{"compound": "W₀.₇₅Mo₀.₂₅S₂/PtS₂ van der Waals heterostructure", "method": "r²SCAN+rVV10 with HSE06 band edges", "conduction band offset E_c(W0.75Mo0.25S2) − E_c(PtS2) [eV]": 0.356}
{"compound": "TiCr2 on AlSb(001)", "method": "r²SCAN with HSE06 band edges", "remark": "this method failed its lab check", "φ_Bn [eV]": 1.07, "φ_Bp [eV]": 0.51}